## an O vacancy near the interface of Al2O3 on In-terminated InP(001), 4.6 Å into the amorphous Al2O3 from interface 1, the upper cation-terminated (001) face of InP against Al2O3, at a site bonded to 3 Al
r²SCAN results
remark: one site in one model; shallow levels aren't counted; a charge may be bound only by the small cell; a lower structure may be missing
charge state stable throughout the band gap of InP: 2 e

## an In dangling bond (backed by two P and one O) with Si in place of the In near the interface of HfO2 on In-terminated InP(001), 1.0 Å into the InP from interface 2, the lower cation-terminated (001) face of InP against HfO2
HSE results
remark: one site in one model; shallow levels aren't counted
charge state stable throughout the band gap of InP: 2 e